Calculated properties

Q: What does r2SCAN give for LaPtSi (lanthanum platinum silicide) in I4₁md?
A: The net magnetization is 0.00 μB per atom.

Q: What does a learned potential, at 300 K with vibrations, on a structure that the potential relaxed and DFT didn't give for SmZn₂Ge₂ (samarium zinc germanide) in I4/mmm?
A: The vibrationally corrected equilibrium volume at 300 K (machine learning interatomic potential) is 19.17 Å3/atom.